First-principles data

Crystal & System & Theory & Ru–N(ligand ring) bond length (mean) [Å] & Mean bond length ⟨Ru–Ow⟩ [Å] & Number of H-bonds donated by the solute to the outer waters & no. of H-bonds accepted from outer H₂O \\
\hline
[Ru(C₂H₃N₃)(H₂O)₅]³⁺ complex in water & octahedral, doublet, ligand bound by 1 ring N, protonated at ring N; ligand, in any protonation state: 1,2,3-triazole & B3LYP-D4/C-PCM with 12 explicit outer waters & 2.036 & 2.062 & 10 & 0.00 \\
Ru(C₃H₄N₂)(H₂O)₅²⁺ (aq) & octahedral, singlet, ligand bound by 1 ring N, protonated at ring N; ligand, in any protonation state: imidazole & B3LYP-D4/C-PCM with 12 explicit outer waters & 2.036 & 2.165 & 11 & 3 \\
Ru(C₆H₅N₃)(H₂O)₅²⁺ (aq) & octahedral, singlet, ligand bound by 1 ring N, protonated at ring N; ligand, in any protonation state: benzotriazole & B3LYP-D4/C-PCM with 12 explicit outer waters & 2.012 & 2.154 & 10 & 4 \\